First-principles data

- ordered Zr$_{0.25}$Ti$_{0.75}$Fe (space group P4/mmm), neutral Ti on the Zr site, 32-atom cell, from the pure elements: MACE-MPA-0 (machine-learned potential) defect formation energy -0.68 eV
- NbRu5NiAl5 (space group I-4m2), neutral Ru vacancy (next to 6 Al, 2 Nb and 6 Ru), 24-atom cell, from the pure elements: GAM (remark: doubtful: it includes the strain energy of another functional's geometry) defect formation energy 3.38 eV
- CaPdIn$_5$ (space group P4/mmm), neutral N interstitial, 28-atom cell, from the pure elements: vdW-DF2 (remark: doubtful: it includes the strain energy of another functional's geometry) defect formation energy 0.83 eV
- TaMoReS6, neutral S vacancy (next to 1 Re and 2 Ta) in a sheet, 27-atom cell, from the pure elements: r2SCAN+rVV10 (remark: doubtful: it includes the strain energy of another functional's geometry) defect formation energy 3.03 eV
- Mg$_3$Cd$_4$ZnO$_8$ (space group Pmm2), neutral vacant Mg site (site 2 of 2), 32-atom cell, from the pure elements: DFT-PBEsol defect formation energy 7.12 eV
- Fe$_3$Pt$_4$PdNi$_4$ (space group Pm), neutral Pt on the Ni site (next to 4 Fe, 2 Ni, 2 Pd and 4 Pt), 24-atom cell, from the pure elements: PET-OMat-S (machine-learned potential) defect formation energy -0.04 eV
- ZnInNO (space group Pca21), neutral In-on-Zn antisite, 32-atom cell, from the pure elements: SevenNet-l3i5 (machine-learned potential) defect formation energy 0.49 eV
- TaPdNiTe$_3$, neutral vacant Ta site in a sheet, 36-atom cell, from the pure elements: DFT-PBEsol defect formation energy 3.12 eV